{"compound": "Fe₂NCl", "space_group": "Pna2₁", "method": "r2SCAN+rVV10", "volume [Å³ per atom]": 15.3}